CO2-III (Cmce), at 4 GPa / HSE06+D3 (remark: doubtful: two programs disagree under rVV10) / computed band-gap energy 8.6 eV
Cd3Pb2SnTe6 (P3m1, No. 156) / HSE06 / computed band-gap energy 0.0 eV